Relaxed structures from a DFT study of PH3 adsorbed on bare GaP(110)

They can include metastable forms and reference structures, such as a clean host or a free molecule. Learned potentials proposed many of the starting structures, and made any amorphous part.

A slab (Ga30H3P31), relaxed in r2SCAN+rVV10 with the first 24 atoms held:
64
Lattice="11.5331 0 0 0 10.8735 0 0 0 25" pbc="T T F"
P 1.923 1.507 5
P 5.767 1.509 5
P 9.61 1.507 5
P 1.922 6.945 5.001
P 5.767 6.945 5
P 9.611 6.945 5.001
Ga 0 0.376 5.609
Ga 3.845 0.375 5.609
Ga 7.688 0.375 5.609
Ga 0 5.812 5.609
Ga 3.845 5.813 5.609
Ga 7.689 5.813 5.609
Ga 1.923 2.694 7.054
Ga 5.767 2.695 7.055
Ga 9.611 2.694 7.054
P 0 4.058 7.123
P 3.844 4.06 7.124
P 7.689 4.06 7.124
Ga 1.922 8.131 7.055
Ga 5.767 8.131 7.055
Ga 9.611 8.131 7.055
P 0 9.496 7.125
P 3.844 9.496 7.125
P 7.689 9.496 7.125
Ga 0.004 0.006 9.043
Ga 3.845 0.003 9.045
P 1.925 1.386 9.047
P 5.768 1.381 9.046
P 9.611 1.378 9.043
Ga 3.845 5.438 9.049
Ga 11.531 5.437 9.047
P 1.921 6.816 9.046
P 5.765 6.816 9.046
P 9.611 6.816 9.044
Ga 7.688 10.872 9.046
Ga 7.688 5.438 9.053
Ga 1.922 2.704 11.034
Ga 5.779 2.705 11.027
Ga 9.597 2.705 11.019
P 3.848 4.062 10.977
P 7.69 4.077 10.968
P 11.53 4.063 10.977
Ga 1.921 8.139 11.03
Ga 5.768 8.107 11.048
Ga 9.616 8.122 11.036
P 3.85 9.489 10.96
P 7.687 9.478 10.96
P 11.53 9.501 10.96
Ga 0.001 0.373 12.479
Ga 3.825 0.361 12.474
Ga 7.678 0.352 12.468
Ga 0.003 5.828 12.488
Ga 3.854 5.821 12.494
Ga 7.706 5.658 12.693
P 1.917 1.51 13.094
P 5.756 1.484 13.075
P 9.596 1.495 13.073
P 5.776 6.938 13.095
P 1.929 6.954 13.087
P 9.622 6.961 13.081
P 7.86 4.373 14.808
H 7.08 3.232 15.081
H 9.132 3.941 15.223
H 7.507 5.202 15.892

A slab (Ga30H3P31), relaxed in r2SCAN+rVV10 with the first 24 atoms held:
64
Lattice="11.5331 0 0 0 10.8735 0 0 0 25" pbc="T T F"
P 1.923 1.507 5
P 5.767 1.509 5
P 9.61 1.507 5
P 1.922 6.945 5.001
P 5.767 6.945 5
P 9.611 6.945 5.001
Ga 0 0.376 5.609
Ga 3.845 0.375 5.609
Ga 7.688 0.375 5.609
Ga 0 5.812 5.609
Ga 3.845 5.813 5.609
Ga 7.689 5.813 5.609
Ga 1.923 2.694 7.054
Ga 5.767 2.695 7.055
Ga 9.611 2.694 7.054
P 0 4.058 7.123
P 3.844 4.06 7.124
P 7.689 4.06 7.124
Ga 1.922 8.131 7.055
Ga 5.767 8.131 7.055
Ga 9.611 8.131 7.055
P 0 9.496 7.125
P 3.844 9.496 7.125
P 7.689 9.496 7.125
Ga 3.842 0.002 9.048
Ga 7.689 0.001 9.049
P 1.922 1.38 9.044
P 5.765 1.38 9.046
P 9.61 1.379 9.045
Ga 3.848 5.443 9.043
Ga 7.69 5.44 9.045
Ga 11.532 5.434 9.045
P 1.922 6.814 9.044
P 5.769 6.822 9.047
P 9.612 6.817 9.046
Ga 11.532 0.002 9.053
Ga 1.926 2.685 11.037
Ga 5.766 2.702 11.03
Ga 9.612 2.67 11.048
P 11.531 4.041 10.96
P 3.841 4.064 10.96
P 7.694 4.052 10.96
Ga 1.908 8.142 11.019
Ga 5.766 8.141 11.034
Ga 9.624 8.142 11.027
P 0.001 9.514 10.968
P 3.841 9.499 10.977
P 7.692 9.499 10.977
Ga 3.848 0.391 12.488
Ga 7.698 0.384 12.493
Ga 3.845 5.81 12.479
Ga 7.669 5.798 12.474
Ga 11.522 5.789 12.468
Ga 0.017 0.222 12.692
P 1.934 1.525 13.081
P 5.773 1.518 13.087
P 9.62 1.501 13.095
P 1.907 6.932 13.074
P 5.761 6.947 13.094
P 9.6 6.922 13.075
P 0.174 9.815 14.811
H 10.924 8.678 15.093
H 1.447 9.383 15.222
H 11.36 10.652 15.891

A slab (Ga30H3P31), relaxed in r2SCAN+rVV10 with the first 24 atoms held:
64
Lattice="11.5331 0 0 0 10.8735 0 0 0 25" pbc="T T F"
P 1.923 1.507 5
P 5.767 1.509 5
P 9.61 1.507 5
P 1.922 6.945 5.001
P 5.767 6.945 5
P 9.611 6.945 5.001
Ga 0 0.376 5.609
Ga 3.845 0.375 5.609
Ga 7.688 0.375 5.609
Ga 0 5.812 5.609
Ga 3.845 5.813 5.609
Ga 7.689 5.813 5.609
Ga 1.923 2.694 7.054
Ga 5.767 2.695 7.055
Ga 9.611 2.694 7.054
P 0 4.058 7.123
P 3.844 4.06 7.124
P 7.689 4.06 7.124
Ga 1.922 8.131 7.055
Ga 5.767 8.131 7.055
Ga 9.611 8.131 7.055
P 0 9.496 7.125
P 3.844 9.496 7.125
P 7.689 9.496 7.125
Ga 3.845 0.001 9.047
Ga 7.688 0.003 9.046
Ga 11.532 0.006 9.044
P 1.923 1.382 9.046
P 5.766 1.382 9.046
P 9.609 1.384 9.046
Ga 0.002 5.437 9.046
Ga 3.845 5.439 9.05
Ga 7.689 5.438 9.048
P 1.922 6.817 9.044
P 5.767 6.817 9.046
P 9.612 6.816 9.045
Ga 1.928 2.697 11.035
Ga 5.763 2.696 11.035
Ga 9.612 2.698 11.036
P 0.002 4.06 10.972
P 3.844 4.066 10.971
P 7.688 4.059 10.972
Ga 1.919 8.131 11.032
Ga 5.766 8.122 11.042
Ga 9.611 8.133 11.031
P -0.001 9.497 10.961
P 3.846 9.489 10.966
P 7.687 9.49 10.963
Ga 3.852 0.365 12.484
Ga 7.7 0.366 12.478
Ga 11.531 0.37 12.482
Ga 7.686 5.813 12.49
Ga 11.53 5.82 12.483
Ga 3.834 5.768 12.565
P 1.926 1.496 13.088
P 5.777 1.495 13.086
P 9.614 1.508 13.092
P 5.766 6.944 13.098
P 1.912 6.96 13.085
P 9.608 6.95 13.09
H 4.039 3.913 14.042
H 2.304 4.491 15.037
P 3.594 4.024 15.394
H 4.116 5.336 15.565
